First-principles data

Ho₀.₆Hf₀.₄O₁.₇/GaN
functional: r2SCAN with hybrid band edges
remark: a learned potential made the glass; 4f levels left out
valence band offset (barrier for holes): 1.169 eV